{"formula": "AlN", "case": "Be-Ca pair (Be_Al–Ca_Al), charge -1, spin 1/2, about C1 symmetry, nucleus: Al with 4 N at 1.86 to 1.90 Å, 1.9 Å from the atom with the most spin", "xc": "HSE", "remark": "the isotropic part lacks core polarization", "²⁷Al Fermi contact coupling A_iso [MHz]": -27.5, "²⁷Al dipolar hyperfine coupling b (A∥ = a_iso + 2b) [MHz]": 0.72}
{"formula": "alpha-Al2O3", "sg": "R-3c", "case": "Cd on Al's site, charge +1, spin 1, about C3 symmetry, nucleus: Al with 6 O at 1.85 to 1.98 Å, 1.88 Å from the atom with the most spin, mean of 3 alike", "xc": "r2SCAN on HSE06 geometries", "remark": "the isotropic part lacks core polarization", "²⁷Al Fermi contact coupling A_iso [MHz]": -4.17, "²⁷Al dipolar hyperfine coupling b (A∥ = a_iso + 2b) [MHz]": 0.46}